First-principles data

With DFT-r2SCAN, we obtain for ruthenium-99 Mössbauer spectra of Mg₃Ru₅P₄ (space group No. 6) a mean isomer shift δ with respect to metallic ruthenium of -0.43 mm/s.
Calculations on ruthenium-99 Mössbauer spectra of Zr₆Ru₇Ga₁₆ (space group No. 225) with DFT-r2SCAN yield a mean isomer shift δ with respect to metallic ruthenium of -0.38 mm/s.
With DFT-r2SCAN, we obtain for the 99Ru Mössbauer spectrum of Ti9Ni2Ru18B8 (space group P4/mbm) a mean isomer shift δ with respect to metallic ruthenium of -0.12 mm/s.
Calculations on ruthenium-99 Mössbauer spectra of Sc₅VRu₆ (space group No. 65) with DFT-r2SCAN yield a mean isomer shift δ with respect to metallic ruthenium of -0.08 mm/s.